Relaxed structures from a DFT study of an extra S atom in amorphous Ti35Al15N50

They can include metastable forms, forms that only their symmetry keeps from distorting, and reference structures, such as a clean host or a free molecule. Many lattices were held, and may come from another functional. Learned potentials proposed many of the starting structures, and made any amorphous part.

A cell of the glass after its guest was taken out (18 Al, 60 N and 42 Ti atoms), relaxed in r2SCAN:
120
Lattice="10.9604 0.0214 -0.0928 0.0251 11.1713 -0.1283 -0.0965 -0.1298 11.0848" pbc="T T T"
Al 9.001 9.343 0.019
N 3.278 3.571 0.24
Ti 4.173 11.019 0.243
Al 10.338 4.77 0.413
Ti 7.546 6.967 0.373
N 10.825 9.239 0.544
Ti 6.911 0.434 0.605
N 10.871 1.186 0.612
N 6.044 4.08 0.601
N 5.717 9.808 0.643
Ti 1.962 1.855 0.667
Ti 4.727 7.905 1.036
N 9.204 6.145 1.098
N 2.464 0.054 1.274
Ti 1.851 9.308 1.35
N 8.523 10.625 1.387
N 5.158 1.261 1.525
N 7.904 2.066 1.496
N 3.96 5.988 1.459
Al 9.748 2.334 1.626
Ti 10.513 10.932 1.713
N 0.961 7.341 1.853
Ti 7.132 9.226 1.861
N 10.42 3.953 2.143
Ti 3.188 4.122 2.129
N 6.407 7.408 2.153
Ti 10.001 7.655 2.249
Ti 6.256 2.875 2.281
N 3.539 8.661 2.52
N 1.94 2.505 2.554
Ti 2.587 6.834 2.578
Al 9.076 5.112 2.723
Ti 5.736 5.626 2.674
Al 2.234 0.719 3.071
Ti 8.015 0.736 3.134
N 7.369 4.527 3.127
Al 5.251 0.431 3.242
N 1.055 10.388 3.186
N 9.865 1.213 3.255
N 4.634 3.856 3.344
Al 0.821 3.674 3.488
N 6.341 10.114 3.471
N 2.025 5.174 3.613
N 9.246 8.917 3.685
Ti 5.174 8.345 3.839
N 9.977 6.25 3.904
N 6.43 1.77 4.053
Ti 2.415 9.126 4.111
N 3.701 0.775 4.224
N 4.941 6.365 4.374
Al 10.755 9.86 4.435
Al 7.757 9.574 4.628
Ti 4.587 2.668 4.822
Ti 0.896 6.569 4.836
Ti 7.321 3.77 4.937
Al 3.458 5.307 4.855
Al 10.088 1.618 5.065
N 0.351 3.099 5.231
N 0.907 8.476 5.207
Ti 8.929 7.218 5.367
N 8.258 -0.032 5.505
N 6.832 8.211 5.489
N 3.886 9.278 5.456
N 8.653 2.644 5.83
Al 3.732 0.014 5.923
N 10.861 0.056 5.866
Ti 6.862 1.198 5.948
Ti 9.807 4.546 5.948
N 7.934 5.499 5.884
Ti 6.24 6.412 5.892
N 3.325 3.756 6
N 5.934 3.178 6.19
N 2.652 6.422 6.17
N 10.766 6.262 6.402
Ti 1.733 2.815 6.559
N 5.394 0.132 6.703
Al 3.068 8.119 6.668
N 9.266 8.724 6.696
Ti 5.701 9.281 6.822
N 2.433 0.905 7.01
Ti 9.439 10.742 7.008
Ti 0.139 8.066 7.127
Al 1.135 10.791 7.201
Al 2.875 5.096 7.363
N 1.848 9.099 7.748
Ti 8.359 2.787 7.833
N 1.347 4.207 7.877
N 9.411 4.422 7.872
Ti 5.338 3.617 7.98
N 4.476 8.121 8.014
Al 7.834 5.526 8.126
N 6.917 9.815 8.294
N 9.301 1.224 8.389
Ti 10.825 5.588 8.376
Ti 8.562 8.355 8.518
Al 5.178 6.488 8.575
Ti 5.493 0.459 8.71
N 4.301 2.189 8.868
N 6.986 3.98 8.872
N 3.895 5.078 8.926
Ti 2.823 1.008 9.003
N 10.719 7.551 8.952
Al 3.125 8.954 9.11
Ti 7.958 0.002 9.325
N 9.45 9.926 9.375
N 4.043 10.532 9.372
Ti 0.385 9.414 9.507
N 1.359 2.167 9.809
Ti 2.032 4.014 9.78
Ti 10.459 1.771 9.906
Ti 5.859 8.978 9.859
N 6.631 1.484 10.035
N 5.604 6.924 10.38
N 0.675 5.218 10.463
N 2.115 8.407 10.546
N 9.436 3.228 10.595
Ti 7.475 3.024 10.793
Ti 4.782 2.273 10.887
Ti 4.597 5.111 10.925
Ti 0.581 7.208 10.878

A cell of the glass with one added S atom (18 Al, 60 N, 1 S and 42 Ti atoms), relaxed in r2SCAN:
121
Lattice="10.9604 0.0214 -0.0928 0.0251 11.1713 -0.1283 -0.0965 -0.1298 11.0848" pbc="T T T"
Ti 10.899 7.204 -0.159
Al 9.021 9.351 0.072
Ti 7.706 6.959 0.182
Ti 4.215 11.032 0.233
N 3.309 3.597 0.292
Al 10.338 4.609 0.439
N 10.915 9.342 0.474
Ti 6.944 0.408 0.568
N 5.705 9.767 0.64
Ti 2.014 1.875 0.73
N 6.068 4.045 0.68
N -0.005 1.12 0.757
N 9.331 6.112 1.082
Ti 4.766 7.842 1.069
N 2.531 0.026 1.314
N 5.186 1.235 1.509
N 7.907 1.997 1.507
Ti 1.824 9.318 1.451
N 8.54 10.574 1.459
Al 9.758 2.288 1.57
N 4.043 5.929 1.556
Ti 7.123 9.181 1.849
Ti 10.554 10.932 1.76
N 0.913 7.388 1.919
N 10.453 3.872 2.181
Ti 3.275 4.084 2.213
N 6.489 7.337 2.17
Ti 6.275 2.835 2.3
Ti 10.025 7.557 2.424
N 2.002 2.475 2.591
Ti 2.565 6.793 2.554
N 3.568 8.569 2.562
Al 9.121 5.048 2.716
Ti 5.806 5.591 2.718
Al 2.294 0.694 3.104
N 7.43 4.421 3.086
Al 5.273 0.401 3.235
Ti 8.054 0.69 3.17
N 1.066 10.377 3.225
N 9.894 1.173 3.281
Al 0.87 3.632 3.498
N 4.677 3.817 3.466
N 6.302 10.025 3.49
N 2.091 5.121 3.641
N 9.263 8.836 3.749
N 10.064 6.201 3.86
Ti 5.152 8.307 3.9
N 6.47 1.721 4.063
Ti 2.401 9.063 4.1
N 3.761 0.762 4.232
N 5.016 6.328 4.43
Al 10.76 9.8 4.483
Al 7.731 9.449 4.593
Ti 0.975 6.499 4.848
Ti 7.399 3.652 4.904
Al 3.548 5.244 4.889
Ti 4.745 2.659 4.987
Al 10.24 1.6 5.055
N 0.475 3.056 5.245
N 0.908 8.395 5.191
N 8.262 11.034 5.261
Ti 9.042 7.142 5.366
N 3.896 9.237 5.404
N 8.095 5.429 5.57
N 6.912 8.131 5.589
N 8.794 2.558 5.781
Al 3.75 -0.021 5.895
N 10.831 -0.015 5.933
Ti 6.831 1.051 5.92
Ti 6.397 6.269 5.882
Ti 9.806 4.45 6.035
N 3.546 3.807 6.223
N 2.643 6.373 6.152
N 10.727 6.191 6.417
N 6.25 2.958 6.479
Ti 1.843 2.81 6.577
Al 3.063 8.075 6.586
N 5.389 0.048 6.731
N 9.395 8.729 6.746
Ti 5.742 9.235 6.842
Ti 9.246 10.758 6.861
N 2.487 0.927 6.958
Ti 0.173 7.948 7.16
Al 1.209 10.833 7.176
Al 2.735 5.137 7.441
N 1.829 9.086 7.633
Ti 8.232 2.629 7.704
N 6.1 5.606 7.664
Ti 5.104 3.706 7.859
N 1.251 4.16 7.913
N 9.167 4.384 7.914
N 4.464 8.13 7.942
N 9.335 1.19 8.339
N 6.94 9.736 8.28
Ti 10.683 5.505 8.432
Ti 5.454 0.513 8.719
Al 7.662 5.261 8.74
Al 4.945 6.542 8.734
Ti 8.785 8.292 8.665
N 4.296 2.212 8.859
Al 3.189 9.103 8.883
N 3.695 5.167 9.023
N 10.734 7.525 8.978
N 0.883 -0.009 9.121
Ti 2.679 1.05 9.069
Ti 7.982 -0.011 9.279
N 3.957 10.655 9.347
N 9.461 9.921 9.428
Ti 0.39 9.45 9.681
N 6.701 1.549 9.935
Ti 10.609 1.578 9.869
Ti 2.003 4.145 9.874
Ti 6.104 8.913 9.946
N 1.374 2.334 9.957
N 5.609 6.906 10.434
N 0.538 5.209 10.501
S 2.476 7.916 10.587
N 9.46 3.045 10.691
Ti 4.8 2.301 10.845
Ti 7.535 2.989 10.869
Ti 4.634 5.06 10.978
